Computed values

Mn4O3S3 in R32, -1.5% biaxial strain in the (0001) plane
functional: GGA-PBE
strain normal to the (0001) plane: 1.022 %

CuPt-ordered In0.5Ga0.5As, under biaxial strain of -1% in the (0001) plane
functional: GGA-PBE
strain normal to the (0001) plane: 0.495 %

Janus SnSSe in P3m1, +0.5% biaxial strain in the (0001) plane
functional: PBE+D3(BJ)
strain normal to the (0001) plane: -0.492 %

hexagonal BaVSe3 in P63/mmc, -1% biaxial strain in the (0001) plane
functional: GGA-PBE
strain normal to the (0001) plane: 0.743 %